We ran HSE06 on N on O's site in amorphous In-Ga-Zn oxide (In:Ga:Zn = 3:2:1) (at an O site originally bonded to Ga at 1.87 Å, Zn at 2.04 Å, Zn at 2.09 Å, In at 2.10 Å) (remark: a learned potential made the glass; not checked against measurements, and a related check on crystals missed; one site in one model; includes a lasting rearrangement of the glass) and found that its (+/-) thermodynamic transition level above the valence band edge is 1.42 eV.
When substitutional Ca on the Si site in 4H-SiC [P63mc, hexagonal] (Si_k site, net magnetic moment 1 μB when the charge is -1 and 0 μB when it is -2) is calculated with HISS (remark: this method missed its lab check), the (-/2-) thermodynamic transition level above the valence band edge is 1.87 eV and the (-/2-) thermodynamic transition level below the conduction band edge is 1.81 eV.
When the Al vacancy in α-Al2O3 (M_tot = 3 μ_B at q = +2, M_tot = 2 μ_B at q = +1) is calculated with DD-r2SCAN (remark: the same atoms are lower as another defect), the (2+/+) thermodynamic transition level above the valence band edge is 1.78 eV and the (2+/+) thermodynamic transition level below the conduction band edge is 8.37 eV.
We ran r2SCAN on substitutional Pt on the Si site in β-Si3N4 [P63/m, hexagonal] (most stable geometry for each charge state) (remark: not checked against measurements) and found that its (+/0) thermodynamic transition level above the valence band edge is 0.49 eV, its linear pressure coefficient of ε(+1/0) − E_VBM is -1 meV/GPa and its pressure coefficient of E_C − ε(+1/0) is 15 meV/GPa.
We ran DD-r2SCAN on As on Hf's site in monoclinic HfO2 [P21/c] (net spin 1 μB at charge -2 and 0 μB at charge -3) (remark: one charge is never the lowest (negative U); the same atoms are lower as another defect) and found that its (2-/3-) thermodynamic transition level above the valence band edge is 5.66 eV and its (2-/3-) thermodynamic transition level below the conduction band edge is 0.92 eV.
We ran HSE06 + a hydrogenic model with r2SCAN's band mass on substitutional P on the Te site in monoclinic As2Te3 (4i lattice site, nearest-neighbour shell of 3 As atoms, mean separation 2.80 Å) (remark: spin-orbit coupling matters here, and is left out; not converged with the cell's size; this method missed its lab check) and found that its (0/-) thermodynamic transition level above the valence band edge is 0.00 eV and its (0/-) thermodynamic transition level below the conduction band edge is 0.76 eV.
We ran r2SCAN with HSE06 band edges on substitutional Co on the Ga site in monoclinic GaAl7N8 [Cm, monoclinic] (ordered phase of the alloy) (remark: less sure for a partly filled d or f shell; the host's gap may be too narrow; this method missed its lab check) and found that its (2+/+) thermodynamic transition level above the valence band edge is 0.47 eV, its (2+/+) thermodynamic transition level below the conduction band edge is 4.76 eV, its (+/0) thermodynamic transition level above the valence band edge is 1.12 eV, its (+/0) thermodynamic transition level below the conduction band edge is 4.11 eV, its (0/-) thermodynamic transition level above the valence band edge is 2.43 eV and its (0/-) thermodynamic transition level below the conduction band edge is 2.80 eV.
When substitutional Nb on the Al site in AlN is calculated with HSE06 (remark: less sure for a partly filled d or f shell; a charge may not be stable; the host's gap may be too narrow), the (-/2-) thermodynamic transition level above the valence band edge is 5.55 eV and the (-/2-) thermodynamic transition level below the conduction band edge is 0.05 eV.
When NH2 on Se's site in free-standing monolayer 2H-MoSe2 is calculated with rev-vdW-DF2 (remark: such values missed their lab check), the (+/0) thermodynamic transition level above the valence band edge is 0.98 eV, the (+/0) thermodynamic transition level below the conduction band edge is 0.52 eV, the (+1/0) charge transition level relative to the vacuum level is -4.56 eV, the (0/-) thermodynamic transition level above the valence band edge is 1.47 eV, the (0/-) thermodynamic transition level below the conduction band edge is 0.03 eV and the (0/-1) charge transition level relative to the vacuum level is -4.07 eV.
We ran r2SCAN with HSE06 band edges on substitutional B on the O site in low quartz (SiO2) (remark: the host's gap may be too narrow) and found that its (0/-) thermodynamic transition level above the valence band edge is 5.33 eV, its (0/-) thermodynamic transition level below the conduction band edge is 2.46 eV, its (-/2-) thermodynamic transition level above the valence band edge is 6.34 eV and its (-/2-) thermodynamic transition level below the conduction band edge is 1.45 eV.
We ran r2SCAN with HSE06 band edges on substitutional Nb on the La site in hexagonal La2O3 (remark: less sure for a partly filled d or f shell; r2SCAN misplaces the host's 4f levels; a charge may not be stable; the host's gap may be too narrow) and found that its (+/0) thermodynamic transition level above the valence band edge is 4.28 eV, its (+/0) thermodynamic transition level below the conduction band edge is 1.00 eV, its (0/-) thermodynamic transition level above the valence band edge is 4.31 eV and its (0/-) thermodynamic transition level below the conduction band edge is 0.98 eV.
We ran dielectric-dependent range-separated hybrid r2SCAN on O_P in free-standing monolayer phosphorene (remark: such values missed their lab check) and found that its (+/0) thermodynamic transition level above the valence band edge is 0.22 eV, its (+/0) thermodynamic transition level below the conduction band edge is 1.93 eV, its (+1/0) charge transition level relative to the vacuum level is -5.54 eV, its (0/-) thermodynamic transition level above the valence band edge is 1.38 eV, its (0/-) thermodynamic transition level below the conduction band edge is 0.77 eV and its (0/-1) charge transition level relative to the vacuum level is -4.38 eV.